First-principles data

Compound  Space group  Case  Functional  Remark  Result
O3-NaO2Rh  -  Mg at the Na position (Mg_Na), 25% Mg-doped, under -3% (0001) epitaxial strain  vdW-DF-cx  -  net spin magnetisation per cell 1 μB; max. atomic spin moment ms 0.772 μB
lithium fluoride  -  neutral F monovacancy (V_F), 32-atom simulation cell  DFT-PBEsol  -  net spin magnetisation per cell 1 μB; max. atomic spin moment ms 0.018 μB
GeN4Si2  Pm, #6  neutral N monovacancy (V_N) (site 5 of 8), 28-atom simulation cell  DFT-PBE  doubtful  net spin magnetisation per cell 0.450 μB; max. atomic spin moment ms 0.061 μB
C4Si3Sn  P-43m, #215  B at the C position (B_C), on 1 of 16 sublattice sites  DFT (r2SCAN)  -  net spin magnetisation per cell 0.999 μB; max. atomic spin moment ms 0.211 μB
Cl2KNa  P4/mmm, #123  neutral Cl monovacancy (V_Cl) (next to 4 K and 2 Na), 32-atom simulation cell  DFT-PBE  -  net spin magnetisation per cell 0.999 μB; max. atomic spin moment ms 0.015 μB
BeZn4SeTe4  Cm  Sb substituting for Zn (site 4 of 4), 1 in 12  DFT (LDA)  doubtful: the moment doesn't fit the electron count, so bands are partly filled on this k-mesh  net spin magnetisation per cell 0.501 μB; max. atomic spin moment ms 0.097 μB
Cd5S3Se2  R3m, #160  In at the Cd position (In_Cd) (site 1 of 5), 6.67% In substitution  HSE06+D3(BJ)  doubtful  net spin magnetisation per cell 0.000 μB; max. atomic spin moment ms 0.000 μB
hexagonal lanthanum oxide  -  neutral La self-interstitial (La_i), 30-atom simulation cell  DFT (r2SCAN)  doubtful: the moment doesn't fit the electron count, so bands are partly filled on this k-mesh  net spin magnetisation per cell 0.625 μB; max. atomic spin moment ms 0.069 μB
beta-silicon nitride  -  C at the N position (C_N) (site 2 of 2), 12.5% C substitution  DFT-PBEsol  -  net spin magnetisation per cell 0.991 μB; max. atomic spin moment ms 0.339 μB
Ge2SSe3  C2, #5  B at the Ge position (B_Ge) (next to 2 S and 2 Se), on 1 of 12 sublattice sites  DFT-PBEsol  doubtful: the moment doesn't fit the electron count, so bands are partly filled on this k-mesh  net spin magnetisation per cell 0.820 μB; max. atomic spin moment ms 0.113 μB
Al3GaN4  P-43m, #215  Se at the N position (Se_N), on 1 of 16 sublattice sites  HSEsol  doubtful  net spin magnetisation per cell 0.000 μB; max. atomic spin moment ms 0.000 μB
lithium chromate(V)  Pmn2_1, #31  neutral O monovacancy (V_O) (site 3 of 3), 32-atom simulation cell  DFT-PBEsol  -  net spin magnetisation per cell 5.998 μB
Ge3N8Si3  Pm, #6  Al at the Ge position (Al_Ge) (site 2 of 3), on 1 of 6 sublattice sites  hybrid DFT (HSE06)  doubtful  net spin magnetisation per cell 0.000 μB; max. atomic spin moment ms 0.221 μB
rubidium chloride  R-3m, #166  Ba at the Rb position (Ba_Rb), 12.5% Ba-doped, under +1% (111) epitaxial strain  DFT (LDA)  doubtful: it relaxed to a cell whose proportions differ from the given one's by over 8%  net spin magnetisation per cell 0.281 μB; max. atomic spin moment ms 0.128 μB
Ba2TiPbO6  P4mm  neutral Ba vacancy, 30-atom cell  r2SCAN+rVV10  -  net spin magnetisation per cell 0.000 μB; max. atomic spin moment ms 0.619 μB
MgSe2Sr  R-3m, #166  neutral Mg self-interstitial (Mg_i), 28-atom supercell under -1.5% (0001) biaxial strain ({111} of the parent cubic lattice)  DFT-PBE  doubtful: a missing or small moment may come from starting with too little spin, or none  net spin magnetisation per cell 0.000 μB; max. atomic spin moment ms 0.000 μB